DFT results

[r2SCAN meta-GGA] YNiGe3 (space group Cmmm, No. 65): calculated density = 6.80 g/cm³, ΔE vs. competing phases = -11 meV/atom, E_coh = 4.69 eV/atom, DOS at the Fermi level = 0.25 per eV per atom